First-principles data

At the DFT (PBEsol) level, the (001) surface of YIn2N3 (space group Immm) (19.9 Å film) (remark: doubtful: it includes the strain energy of another functional's geometry) shows a surface energy of 2.18 J/m2.